Simulation summary

* amorphous InGaZnO4 of low density (5.53 g/cm³), O atom (neighbours Zn at 1.88 Å (which has 3 O), Ga at 1.89 Å (4 O), Zn at 2.07 Å (4 O), Zn at 2.09 Å (4 O); 2.21 Å from the defect) at an O vacancy (charge +2; the missing O was bonded to 2 Ga and 3 Zn; nearest metals Zn at 2.1 Å, Ga at 2.2 Å, Zn at 2.4 Å, Zn at 2.4 Å and Ga at 2.8 Å), 1 eV broadening, energy scale calibrated to ZnO's measured peak: LAK with a full core hole on r2SCAN geometries (remark: not checked against measurements; a learned potential made the glass; includes a lasting rearrangement of the glass) maximum cross-section σ_max of the 1st of 2 O K-edge absorption peaks 1.41 Mb, O K-edge absorption cross section at the 2nd of 2 peaks 0.43 Mb